[DFT-r2SCAN] ThScB4 in P6/mmm: resistivity at 300 K of a square wire 8 nm wide in r2SCAN = 32.6 μΩ cm